First-principles data

Compound; Symmetry; System; Method; Remark; Result
Ba3MgAg2; P4/mmm, No. 123; Ag_Mg^×, 24-atom supercell, referenced to the pure elements; PET-OMat-S (machine-learned potential); -; formation energy -0.29 eV
Ag3Pd3InSb; Imm2, No. 44; -; r2SCAN; -; mean distance from Pd to its 10 nearest neighbours 2.881 Å
scheelite-type scandium vanadate(001); I41/a, No. 88; slab thickness = 13.2 Å; PBEsol; -; ionization energy 7.74 eV
strontium zinc oxide(010); Pnma, No. 62; slab thickness = 5.0 Å; r²SCAN+D4; -; surface energy 1.68 J/m²
In6Ga2Bi(010); C2/m, No. 12; slab thickness = 4.7 Å; PBEsol; -; work function 3.90 eV
CdGa4O7; C2/c, No. 15; -; HSE06; doubtful: it includes the strain energy of another functional's geometry; formation energy -1.86 eV per atom
Y3TiGa12; P4/mmm, No. 123; N_i^×, 32 atoms per supercell; r²SCAN+D3(BJ); -; density of states within about 0.4 eV of the Fermi level 0.379 states/eV per atom
Ta2Al; I41/amd; -; HSEsol; doubtful: the average over energy may be far from the value at the Fermi level itself, and can even change the other way; density of states within about 0.4 eV of the Fermi level 0.361 states/eV per atom
WMoCrC3; P3m1, No. 156; W_Mo^×, 24 atoms per supercell; PBEsol; doubtful: the average over energy may be far from the value at the Fermi level itself, and can even change the other way; density of states within about 0.4 eV of the Fermi level 0.247 states/eV per atom
La2AsSb; P63/mmc; (11-20) surface, 11.0 Å film; PBEsol; -; work function 3.38 eV
Mn4N3; I4/mmm, No. 139; -; r2SCAN; -; "lattice constant a 4.165 Å; lattice constant c 8.148 Å"
MoPt2Cu; P4/mmm; (110) surface, 3.9 Å film; PBEsol+DMFT; -; calculated band gap 0.00 eV
K5H4F; Immm, No. 71; O_F, on 1 of 5 sublattice sites; HLE16; -; "calculated widest gap near the Fermi level 4.450 eV; calculated gap between filled and empty levels 0.762 eV"
CsKHf2Te4; Pm, No. 6; -; r2SCAN; -; "density 6.553 g/cm³; mean distance to the nearest neighbour 3.090 Å; mean distance from K to its 6 nearest neighbours 3.598 Å; mean distance from Cs to its 6 nearest neighbours 3.655 Å"
In3AlSb4; Pm, No. 6; In_Al^×, 32-atom supercell, referenced to the pure elements; MS1; doubtful: it includes the strain energy of another functional's geometry; formation energy 0.18 eV
RhZn7; Fm-3m, No. 225; -; HSE06; -; density of states within about 0.4 eV of the Fermi level 0.284 states/eV per atom